Calculated properties

hydroxylated wurtzite ZnO(10-10), with 3.0 terminal OH, 3.0 bridging OH and 3.0 H2O per nm², surface O atom (bonded to H and 3 Zn; donating an H bond to O; 1.6 Å below the surface's top heavy atom; one of 4 alike)
functional: r2SCAN ΔSCF on r2SCAN+rVV10 geometries
O 1s binding energy (referenced to the vacuum level, calibrated to one measured line): 536.60 eV
O 1s BE shift from the substrate signal: 1.65 eV
O 1s BE shift from the substrate line (initial-state part only): 0.81 eV
relaxation contribution to the O 1s chemical shift with respect to the substrate peak: 0.84 eV

P occupying a lattice site of Si with additional H near the interface between a film of SiO2 and its Si(001) substrate, z = 3.7 Å into Si, with z = 0 at interface 1
functional: r2SCAN
remark: one site in one model; its depth differs with its charge; not checked against measurements
energy released on trapping interstitial hydrogen from 7.1 Å inside the silicon (positive if bound, Fermi energy at the silicon valence band top): -0.12 eV

low-density a-InGaZnO4 (ρ = 5.24 g/cm³), Ga atom (neighbours O at 1.84, 1.85, 1.86 and 1.86 Å; nearest metal In at 3.04 Å; 1.95 Å from the defect) at an O vacancy (charge +2; the missing O was bonded to 2 In, 1 Ga and 1 Zn; nearest metals Zn at 1.9 Å, Ga at 2.0 Å, In at 2.3 Å, In at 3.1 Å and In at 3.6 Å)
functional: HSE06 on r2SCAN geometries
remark: such values missed their lab check; a learned potential made the glass; includes a lasting rearrangement of the glass
C_Q(⁷¹Ga): 6.9 MHz
quadrupolar asymmetry: 0.84

cubic RuAl (Pm-3m), cleavage on the (111) plane, complementary Ru- and Al-terminated surfaces, initial interplanar distance 0.86 Å at the cleavage plane
functional: r2SCAN
remark: r2SCAN probably overstates the clean faces' magnetism
rigid decohesion energy at an opening of 0.15 Å: 0.151 J/m2
rigid decohesion energy at an opening of 0.3 Å: 0.515 J/m2
rigid decohesion energy at an opening of 0.45 Å: 0.996 J/m2
rigid decohesion energy at an opening of 0.6 Å: 1.528 J/m2
rigid decohesion energy at an opening of 0.64 Å: 1.674 J/m2
rigid decohesion energy at an opening of 0.8 Å: 2.245 J/m2

p(2×2) asymmetric-dimer model of clean Si(100), one impact of a neutral 50 eV Ar atom, normal incidence, aimed 0.1 Å from the topmost Si atom, impact parameters 0.10 Å to top-layer Si and 1.82 Å to Si lying 1.4 Å below the top, slab temperature 0 K
functional: PBEsol on r2SCAN geometries
remark: not checked against measurements; a longer run might end differently; one trajectory, not a mean
net energy change of the relaxed slab plus any departed species at rest, relative to the pristine slab and the free projectile: 3.49 eV

beta-Si3N4 (P63/m), Fe on Si's site, charge -2, 4 unpaired electrons
functional: r2SCAN
on-site IFC of Fe (softest axis): 9.7 eV/Å²
intermediate principal on-site spring constant k_mid of iron: 16.3 eV/Å²
Fe self-force constant along the stiffest principal axis: 19.1 eV/Å²

gaseous B(SMe)3, name: tris(methanethiolato)borane
functional: ωB97M-V//ωB97X-D3(BJ)
remark: the ion is at best metastable
B 2p component of the MO hosting the attached electron after geometry relaxation of the anion: 51 %
S 3p component of the MO hosting the attached electron after geometry relaxation of the anion: 22 %
B 2s component of the MO hosting the attached electron after geometry relaxation of the anion: 5 %
C 2p component of the MO hosting the attached electron after geometry relaxation of the anion: 5 %
fraction of the relaxed anion's excess-electron orbital outside the occupied free-atom shells: 12 %
root-mean-square radius of the excess electron's orbital at the optimized anion geometry: 2.2 angstrom

bare (110) face of tungsten, HfI4 adsorbed on a full inhibitor layer of acetic acid (bound by AcOH → C2H3O2* + ½ H2; 7.4 per nm²), less one molecule per cell,, 1.48 nm² supercell
functional: transition-state theory on r2SCAN+rVV10
remark: not checked against measurements; with estimated vibrations
log10(k_des/s⁻¹) for molecular desorption at 150 °C: 12.6

α-AlF3, H interstitial defect
functional: HSE06
remark: the host's gap may be too narrow
ε(+1/0) − E_v: 6.87 eV
E_c − ε(+1/0): 3.66 eV
ε(0/-1) − E_v: 7.86 eV
E_c − ε(0/-1): 2.68 eV

H-passivated GaN(0001) (2×2) surface with N adatoms, reaction In(CH3)3(g) + H* → In(CH3)2* + CH4(g) (exchange with a surface group; the molecule's C atom bonds to the surface group's H atom, and the rest of the molecule stays on the surface) at a surface N adatom, 1.05 nm² surface cell
functional: r2SCAN+rVV10
remark: not checked against measurements
adsorption energy of the reactant before it reacts (negative values mean binding): -0.93 eV
E(separated products) − E(separated reactants): -0.85 eV
E(adsorbed products) − E(separated reactants), before desorption: -1.12 eV
desorption energy of the volatile product: 0.27 eV

Sn adatom on free-standing monolayer GaS
functional: HSE06
remark: such sites, shapes and spins missed their lab check
μ_spin, net, at charge +2: 0.0 μ_B
nearest-neighbour Sn–S distance in charge state +2: 2.70 angstrom
h_Sn above the outer atomic plane (q = +2): 1.81 angstrom
Sn Bader charge, charge state +2: 1.21 e
μ_spin, net, at charge +1: 1 μ_B
nearest-neighbour Sn–S distance in charge state +1: 2.75 angstrom

TiN(100) (clean surface), reaction Si(nPr)(OMe)3 → C6H15O3Si* + H* (by C-H scission, with the H going to the surface's N; Si(nPr)(OMe)3 = trimethoxy(propyl)silane), 1.16 nm² supercell
functional: RPBE//r2SCAN+rVV10
remark: r2SCAN+rVV10 missed its lab check on barriers; crowded by its periodic images
E_a from the adsorbed state: 1.79 eV
E_TS − E(separated reactants): 2.25 eV

crystalline InGaZnO4 (R3m) at a substitutional Sb doping level of 1.4×10²¹/cm³ (Zn-site fraction 11.1%), crystalline, separate Ga and Zn layers, periodic dopants (q = 0), undoped r2SCAN cell, w/o SOC
functional: HSE06 on r2SCAN geometries
remark: not checked against measurements
relative band velocity at E_F (doped/undoped, with the dopant-array band-folding correction): 0.93
Fermi-surface spectral weight of the unfolded band: 82 %
Sb-projected weight of the band at E_F: 3.7 %
replaced-atom character of the undoped band at the Fermi surface: 0.9 %

wurtzite GaN alloyed with Gd at 8.33% of the cation sites, (0001) film, in-plane biaxial strain +2%, a single quasi-random Ga44Gd4N48 configuration
functional: r2SCAN
remark: not checked against measurements
lattice constant a: 3.307 angstrom
c-axis lattice constant: 5.167 angstrom

the reaction Ni(iPr-amd)2* → Ni(CH3CH(CH3)NC(CH3)NC(CH3)CH3)(iPr-amd)* + H* on Al/Ni-terminated NiAl(110) precovered with 2.4 CH3 per nm², 1.64 nm² cell, iPr-amd: N,N'-diisopropylacetamidinate
functional: rev-vdW-DF2
remark: the surface itself rearranges
stretched C-H bond length in the TS geometry (bond breaking): 1.50 angstrom
rigid-slab imaginary frequency at the first-order saddle point, given as a positive number: 545 cm-1
net Bader charge of the adsorbate at the transition state: -1.05 e

Si3Ge (P-4m2) with a substitutional Al concentration of 1.9×10²⁰/cm³ (1.56% of Ge lattice sites), ordered alloy, neutral dopants in a periodic supercell, undoped r2SCAN lattice parameters, without SOC
functional: r2SCAN
remark: not checked against measurements
relative band velocity at E_F (doped/undoped, with the dopant-array band-folding correction): 0.98
Fermi-surface spectral weight of the unfolded band: 84 %
Al-projected weight of the band at E_F: 1.6 %
replaced-atom character of the undoped band at the Fermi surface: 0.6 %

amorphous 1:1:4 indium-gallium-zinc oxide, O atom (bonded to 2 Ga and 2 Zn at 1.84 to 2.10 Å), quenched, defect-free, sample ID 3
functional: r2SCAN
remark: such values missed their lab check; a learned potential made the glass
¹⁷O NMR quadrupolar coupling parameter C_Q: 2.24 MHz
quadrupolar asymmetry: 0.88

reactant complex of the gas-phase reaction Hf(CH3)2Cp2 + SiF(OH)(OSiH3)2 → Hf(OSiF(OSiH3)2)(CH3)2Cp + CpH, singlet; second reactant: a molecular model of a silanol beside a fluoride; surface modeled: silica
functional: PBE0-D3(BJ)//ωB97X-D3(BJ)
remark: not checked against measurements
enthalpy at 298 K with respect to the infinitely separated reactants: -29.5 kJ/mol

zinc-blende InP, C incorporated on the In sublattice, within the RTA at T = 300 K, neutral charge state, spin S = 1/2, off-site carbon, concentration 1x10^20 cm^-3
functional: r2SCAN + T-matrix and Boltzmann transport
remark: this method missed its lab check; leaves out scattering by the defect's spin or reorientation
cut-off frequency below which phonon modes account for 50% of the lattice heat conduction: 0.96 THz
cutoff phonon mean free path for 50% accumulation of κ_lat: 510 nm

SiIOH* → OH* + SiI* on Si-terminated tetragonal WSi2(112)
functional: harmonic transition-state theory on RPBE//rev-vdW-DF2
log₁₀ of the forward rate constant k_f (s⁻¹) at 200 °C: 8.0
log₁₀ of the forward rate constant k_f (s⁻¹) at 300 °C: 8.7
log₁₀ of the forward rate constant k_f (s⁻¹) at 400 °C: 9.3
log10 k_b (s⁻¹ per site, unit coverages) at 300 °C: 5.6

a-MoO3 surface (4.1 OH nm⁻²) representing the native oxide of molybdenum, reaction pyridine → C5H4N* + H* (by C-H scission), 1.46 nm² supercell
functional: rev-vdW-DF2//r2SCAN+rVV10
remark: not checked against measurements; one patch of a glass that a learned potential made
ΔE, separated reactants → adsorbed products: -0.75 eV

an adlayer of PF3 on Ni-terminated δ-Ni2Si(100) (axes b < a < c), 1.05 nm² cell
functional: RPBE//rev-vdW-DF2
remark: not checked against measurements
average E_ads at 1.0 adsorbates/nm², negative for exothermic adsorption: -1.16 eV
average E_ads at 1.9 adsorbates/nm², negative for exothermic adsorption: -1.11 eV
average E_ads at 2.9 adsorbates/nm², negative for exothermic adsorption: -1.07 eV
average E_ads at 3.8 adsorbates/nm², negative for exothermic adsorption: -0.99 eV
average E_ads at 4.8 adsorbates/nm², negative for exothermic adsorption: -0.74 eV
average E_ads at 5.7 adsorbates/nm², negative for exothermic adsorption: -0.51 eV

zinc-blende GaAs, diffusion of interstitial Ti, path: the lowest for long-range travel, charge +1
functional: PBEsol
barrier height for migration: 1.46 eV

cyclo[CH2CH2CH2CHCHCH] adsorbed on Ni(111)
functional: rev-vdW-DF2
remark: this method missed its lab check
E_f (vs. CH4(g), H2(g)): 4.31 eV